DFT results

Compound, Space group, System, Theory, Electron affinity (EA) [eV]
Hg2SiTe4, I-42m, "(101) surface, 5.6 Å film", TM, 3.70
rhombohedral As2Te3, -, "2D slab, 1 layer thick", HSE06+D3, 4.14